α-cristobalite SiO2(101) with 4.9 single silanols per nm², band of the O-H stretch of OH bonded to Hf and Si (one mode per cell) at the reacting site after the step Hf-O-H* + SiCl4 → Hf-O-SiCl3* + HCl (earlier: HfCl4 binds at O-H and loses Cl as HCl, then H2O replaces the grafted group's Cl with OH, releasing HCl (three times)), 1.6 nm² cell by r2SCAN+rVV10 (remark: such values missed their lab check in r2SCAN+rVV10; the product may have lower forms) -> harmonic wavenumber 3702 cm-1, anharmonic wavenumber (Morse estimate) 3512 cm-1, harmonic wavenumber with D in place of H 2695 cm-1
H-terminated Si(100)-(2×1) (one H per dimer atom), band of the rock of CH3 bonded to Si (the highest in wavenumber of 3 such; 3 modes per cell) at the reacting site after the step Si-H* + SiMe3Cl → Si-SiMe3* + HCl, 1.2 nm² cell by DFT-PBEsol (remark: the product may have lower forms) -> harmonic wavenumber (intensity-weighted mean) 820 cm-1
monoclinic hafnia, boron interstitial defect (B_{i}), charge -1, C1 symmetry, local vibrational mode: the only one, mainly a stretch of O-B by HSE06 at r2SCAN's lattice (remark: its lab check passed, but had no case like this) -> harmonic wavenumber 1103 cm-1
beta-silicon nitride, titanium-hydrogen pair (Ti_{Si}–H_{i}), charge -2, Cs symmetry, local vibrational mode: the highest of 7 by DFT-r2SCAN -> harmonic wavenumber 1734 cm-1, harmonic wavenumber (84-site cell, one k-point) 1749 cm-1, harmonic wavenumber (¹⁵N in place of ¹⁴N at an N 2.12 Å from the defect's H) 1733 cm-1